Calculated properties

We ran HSE06 ΔSCF on r2SCAN+rVV10 geometries on an F atom (bonded to Hf of the surface; F-surface Hf 2.01 Å) of reacted NF3 (split into NO (with O from the slab, with no bond to the surface) and 3 × F (on Hf)) on fluorinated monoclinic HfO₂(001) with 7.6 × 10¹⁴ bridging F atoms/cm² (coverage = 0.95/nm2) (remark: its lab check passed, but had no case like this; one of several forms of this termination; the surface is metastable, as it has a lower form; other products may be lower) and found that its F 1s core ionization energy (relative to the vacuum level of the surface with no adsorbate, calibrated using one experimental peak) is 689.70 eV.